Simulation summary

| Formula | System | Theory | Remark | Quadrupole coupling constant C_Q of ¹¹⁵In [MHz] |
|---|---|---|---|---|
| amorphous InGaZnO4 of low density (4.75 g/cm³) | In atom (bonded to 5 O at 2.06 to 2.30 Å), defect-free, quenched sample 6 | LAK on r2SCAN geometries | such values missed their lab check, which had only other elements; a learned potential made the glass | -148 |